DFT results

- Sr,Nb-codoped polar orthorhombic ZrO2 (Pca2₁) with 3.12% Sr and 6.25% Nb on the cation sites, stress-free, single Zr29Nb2SrO64 special quasirandom structure, collective polarization reversal through the nonpolar tetragonal intermediate: r2SCAN+rVV10 (remark: this method missed its lab check; real films switch at far lower fields) intrinsic coercive field from the path's steepest slope (forward) 10.1 MV/cm, intrinsic coercive field from the path's steepest slope (backward) 9.2 MV/cm
- polar orthorhombic HfO2 with Ti substituting for 12.5% of the cations, (111) film, +2% biaxial strain, Hf28Ti4O64 SQS cell, homogeneous polarization switching with polar and spacer layers interchanged: PBEsol (remark: the same calculation in r2SCAN+rVV10 missed its lab check; real films switch at far lower fields) intrinsic coercive field from the path's steepest slope (forward) 8.7 MV/cm, intrinsic coercive field from the path's steepest slope (backward) 7.9 MV/cm
- polar orthorhombic (Pca21) HfO2 with Y on 6.25% of the cation sites and compensating vacancies on 1.56% of the O sites, (111) film with εxx = εyy = -3% in the film plane, one Hf30Y2O63 SQS supercell, homogeneous reversal via space group Pbcm, O atoms traversing the cation planes: PBEsol (remark: the same calculation in r2SCAN+rVV10 missed its lab check; real films switch at far lower fields) intrinsic coercive field from the path's steepest slope (forward) 15.8 MV/cm, intrinsic coercive field from the path's steepest slope (backward) 15.7 MV/cm
- orthorhombic Pca2₁ Hf0.5Zr0.5O2, (011) film with εxx = εyy = -1% in the film plane, one Hf16Zr16O64 SQS supercell, homogeneous reversal via space group Pbcm, O atoms traversing the cation planes: r2SCAN+rVV10 (remark: this method missed its lab check; real films switch at far lower fields) intrinsic coercive field from the path's steepest slope (forward) 15.9 MV/cm, intrinsic coercive field from the path's steepest slope (backward) 15.9 MV/cm